Computed values

At the PW91 level, a neutral H interstitial in MnS in R-3m (28-atom cell, Mn-rich) (remark: doubtful: it includes the strain energy of another functional's geometry) shows a defect formation enthalpy ΔHf of 1.67 eV.
At the RPBE level, a neutral vacancy on the oxygen sublattice (VO) (next to 2 Ir and 1 Rh) in Ir1 O4 Rh1 in Cmmm, no. 65 (24-atom simulation cell, with respect to the elemental phases) (remark: doubtful: it includes the strain energy of another functional's geometry) shows a defect formation enthalpy ΔHf of 2.57 eV.
At the GGA-PBE level, a neutral gallium-on-arsenic antisite (GaAs) (site 2 of 4) in ordered GaAs0.8Sb0.2 in Cm, no. 8 (30-atom simulation cell, with respect to the elemental phases) (remark: doubtful) shows a defect formation enthalpy ΔHf of 1.66 eV.
According to SevenNet-0 (machine-learned potential), a neutral vacancy on the platinum sublattice (VPt) (next to 3 Ge, 1 Si and 4 Ti) in ordered TiPtGe0.5Si0.5 in R3m, no. 160 (24-atom simulation cell, with respect to the elemental phases) has a defect formation enthalpy ΔHf of 2.34 eV.
At the r2SCAN+D3(BJ)+SOC level, a neutral vacancy on the sulfur sublattice (VS) in Hf1 S1 Se1 in P3m1, no. 156 ((0001) biaxial strain ε = +1.5%, 27-atom cell, relative to the pure elements) (remark: doubtful: it includes the strain energy of another functional's geometry) shows a defect formation enthalpy ΔHf of 4.60 eV.
According to PET-OMat-S (machine-learned potential), a neutral Na vacancy in NaLiAu2Ge2 in Imm2 (24-atom cell, from the pure elements) has a defect formation enthalpy ΔHf of 1.39 eV.
According to LDA, a neutral sulfur-on-tin antisite (SSn) (site 2 of 2) in Mo1 Re1 S8 Sn2 in P3m1, no. 156 (36-atom simulation cell, with respect to the elemental phases) (remark: doubtful: it includes the strain energy of another functional's geometry) has a defect formation enthalpy ΔHf of 1.09 eV.
At the GGA-PBE level, a neutral vacancy on the iron sublattice (VFe) in cubic Laves phase ZrFe2 (24-atom supercell, Fe-rich conditions) shows a defect formation enthalpy ΔHf of 2.73 eV.
According to PET-OMat-S (machine-learned potential), a neutral vacancy on the hafnium sublattice (VHf) (next to 6 N) in C1 Hf2 N2 Ti1 in P3m1, no. 156 (24-atom simulation cell, with respect to the elemental phases) has a defect formation enthalpy ΔHf of 3.24 eV.
According to PET-OMat-S (machine-learned potential), a neutral vacancy on the tellurium sublattice (VTe) (next to 1 Bi and 2 Sb) in a sheet of Bi2 In1 Sb1 Te6 (20-atom simulation cell, with respect to the elemental phases) has a defect formation enthalpy ΔHf of 1.12 eV.
According to GGA-PBEsol, a neutral vacancy on the selenium sublattice (VSe) in rock-salt PbSe in Fm-3m, no. 225 (32-atom supercell, Pb-rich conditions) (remark: doubtful) has a defect formation enthalpy ΔHf of 1.06 eV.
At the PET-OMat-S (machine-learned potential) level, a neutral vacancy on the zinc sublattice (VZn) (next to 2 S and 2 Te) in ordered ZnS0.25Se0.25Te0.5 in Amm2, no. 38 (32-atom simulation cell, with respect to the elemental phases) shows a defect formation enthalpy ΔHf of 2.11 eV.
At the GGA-PBEsol level, a neutral vacancy on the boron sublattice (VB) in B2 Ru1 in Pmmn, no. 59 (24-atom supercell, Ru-rich conditions) shows a defect formation enthalpy ΔHf of 0.81 eV.
At the r²SCAN level, a neutral vacancy on the aluminum sublattice (VAl) (site 2 of 6) in Al6 N5 P1 in Cm, no. 8 (36-atom simulation cell, with respect to the elemental phases) shows a defect formation enthalpy ΔHf of 2.02 eV.
At the GGA-PBEsol level, a neutral vacancy on the cadmium sublattice (VCd) (site 3 of 5) in ordered CdSe0.2Te0.8 in Cm, no. 8 (30-atom simulation cell, with respect to the elemental phases) shows a defect formation enthalpy ΔHf of 2.72 eV.
At the GGA-PBEsol level, a neutral hydrogen interstitial (H_i) in Au1 Pd1 in R-3m, no. 166 (32-atom supercell, Au-rich conditions) shows a defect formation enthalpy ΔHf of -0.26 eV.
At the LDA level, a neutral native germanium interstitial (Ge_i) in Ge3 N4 in I-43d, no. 220 (28-atom supercell, Ge-rich conditions) (remark: doubtful: it includes the strain energy of another functional's geometry) shows a defect formation enthalpy ΔHf of 6.66 eV.
According to SevenNet-l3i5 (machine-learned potential), a neutral vacancy on the lanthanum sublattice (VLa) (site 3 of 5) in La5 O9 Y1 in P3m1, no. 156 (45-atom simulation cell, with respect to the elemental phases) has a defect formation enthalpy ΔHf of 11.81 eV.
According to GGA-PBE, a neutral Hg vacancy (site 5 of 5) in Hg5S3Te2 in Cm (30-atom cell, from the pure elements) has a defect formation enthalpy ΔHf of 1.17 eV.
At the GGA-PBE level, a neutral vacancy on the tellurium sublattice (VTe) in moncheite (PtTe2) (27-atom supercell, Te-rich conditions) (remark: doubtful: it includes the strain energy of another functional's geometry) shows a defect formation enthalpy ΔHf of 1.59 eV.
At the GGA-PBE level, a neutral vacancy on the magnesium sublattice (VMg) (next to 2 Au and 10 Mg) in Au1 Mg5 in R32, no. 155 (24-atom supercell, Mg-rich conditions) shows a defect formation enthalpy ΔHf of 0.69 eV.
According to GGA-PBE, a neutral native aluminum interstitial (Al_i) in Al1 N1 (36-atom supercell, Al-rich conditions) has a defect formation enthalpy ΔHf of 9.78 eV.
According to PET-OMAD-S (machine-learned potential), a neutral native aluminum interstitial (Al_i) in Al6 La1 Y1 in P-6m2, no. 187 (48-atom simulation cell, with respect to the elemental phases) has a defect formation enthalpy ΔHf of 2.26 eV.
At the r²SCAN level, a neutral As vacancy (site 2 of 3) in In3Al2P2As3 in Cm (30-atom cell, from the pure elements) (remark: doubtful) shows a defect formation enthalpy ΔHf of 4.18 eV.